clean (100) surface of germanium with p(2×2) ordering of buckled dimers, surface Ge atom (bonded to 3 Ge, and to Cl of the adsorbate; 0.6 Å below the adsorbate-free surface's top heavy atom) beside intact adsorbed TiCl4, coverage 0.78 per nm²
functional: HSE06 ΔSCF on r2SCAN+rVV10 geometries
remark: its lab check passed, but had no case like this; a 3p hole stands in for the 3d one
Ge 3d5/2 binding energy (referenced to the vacuum level of the adsorbate-free surface, calibrated to one measured line): 34.32 eV
ΔBE(Ge 3d5/2) vs. the substrate peak: 0.50 eV

bare β-Ga2O3(010), Ge atom (in GeH3; bonded to 3 H, and to O of the surface) of reacted GeH4 (split into GeH3 (on O) and H (on Ga)), coverage 0.73 per nm²
functional: HSE06 ΔSCF on r2SCAN+rVV10 geometries
remark: its lab check passed, but had no case like this; the surface is metastable, as it has a lower form; a 3p hole stands in for the 3d one; other products may be lower
Ge 3d5/2 binding energy (referenced to the vacuum level of the adsorbate-free surface, calibrated to one measured line): 37.05 eV

uncovered (100) face of Si0.5Ge0.5, reconstructed into asymmetric dimers with primitive (2×2) periodicity, surface Ge atom (bonded to 3 Si, and to C of the adsorbate; 0.5 Å below the adsorbate-free surface's top heavy atom) beside intact adsorbed RuCp2, coverage 0.82 per nm²
functional: HSE06 ΔSCF on r2SCAN+rVV10 geometries
remark: its lab check passed, but had no case like this; one random arrangement of the alloy; partly dissociated, with a bond stretched by over 18%; a 3p hole stands in for the 3d one
Ge 3d5/2 binding energy (referenced to the vacuum level of the adsorbate-free surface, calibrated to one measured line): 33.94 eV
ΔBE(Ge 3d5/2) vs. the substrate peak: 0.00 eV

bare Cu(111), Ge atom (bonded to 4 O, and to Cu of the surface) of intact adsorbed Ge(OMe)4, coverage 1.14 per nm²
functional: PBEsol ΔSCF on r2SCAN+rVV10 geometries
remark: its lab check passed, but had no case like this; a 3p hole stands in for the 3d one; at best metastable, as a reacted form is lower
EB(Ge 3d5/2) (EF = 0, calibrated to one experimental line): 29.70 eV